gas-phase reaction SiF2(CH3)2 → SiF(CH2)(CH3) + HF; r2SCAN+rVV10//PBE0-D3(BJ) (remark: not checked against measurements); reaction enthalpy at 298 K: 402.9 kJ/mol
α-cristobalite SiO2(101) with 4.9 single silanols per nm², C atom (in C16H42N4Zr; bonded to 3 H and C; one of 8 alike) of reacted Zr(NEt2)4 (turned into C16H42N4Zr (with H2 from the slab, on O)), coverage 0.61 per nm²; HSE06 ΔSCF on r2SCAN+rVV10 geometries (remark: not checked against measurements; other products may be lower); core-level C 1s binding-energy shift (relative to C bonded to 3 H and C in gaseous Zr(NEt2)4): 0.77 eV
Ir [Fm-3m], cleavage through a sheet of interstitial H in the (111) plane, 3.91 H per nm² or 1 per 4 primitive cells of the plane, neutral cell, cut between atomic planes 2.22 Å apart; DFT-r2SCAN; cohesive stress at a rigid separation of 2.2 Å: 3.36 GPa
the aqueous half-reaction [MoOF(OH)2(H2O)2] + e⁻ ⇌ [MoF(OH)4(H2O)]⁻; r2SCAN-D4/SMD//B3LYP-D4 with 12 explicit outer waters (remark: the method's mean absolute error on like measurements is 0.30 V); standard redox potential (vs. SHE): -0.92 V
aqueous cleavage of the Si-O bond of Si(OH)2F-OSiH3 (a cluster model of SiO2) by water (helped by acetic acid), 3 further explicit waters, etchant at 1 mol/L, associative path; ωB97M-V/SMD//B3LYP-D4 (remark: this method missed its lab check); electronic energy of the third intermediate (an adduct) with respect to the isolated reactants: -15.5 kJ/mol; ΔE$_{el}$(separated reactants → TS4, Si–O scission): -15.8 kJ/mol; electronic energy change from the isolated reactants to the product complex: -40.9 kJ/mol
polar orthorhombic (Pca21) HfO2 with N on 9.38% of the anion sites and compensating vacancies on 4.69% of the O sites, stress-free, Hf32O55N6 cell, single domain, axis 1 the long one and 3 along the polarization as counted from fluorite; DFT-r2SCAN (remark: not checked against measurements); piezoelectric coefficient d$_{33}$: 0.7 pm/V; piezoelectric coefficient d$_{31}$: -2.5 pm/V; piezoelectric coefficient d$_{32}$: -1.6 pm/V; piezoelectric coefficient d$_{15}$: -0.6 pm/V; piezoelectric coefficient d$_{24}$: 8.8 pm/V; thin-film piezoelectric coefficient d33,f along c, substrate-clamped: -0.47 pm/V
rhombohedral Bi2Te3 [R-3m], interstitial B; DD-RSH-CAM (remark: a lower state may be missing; this method missed its lab check); highest stable charge state: 3 e; minimum stable charge state: 0.00 e
CF3COOH adsorbed on amorphous Al2O3 with 7.2 OH per nm², coverage 0.90 per nm², intact; r2SCAN+rVV10 (remark: not checked against measurements; one small patch, and a learned potential made the glass; the surface is metastable, as it has a lower form; at best metastable, as a reacted form is lower in r2SCAN+rVV10); binding energy to the surface (negative if bound): -1.41 eV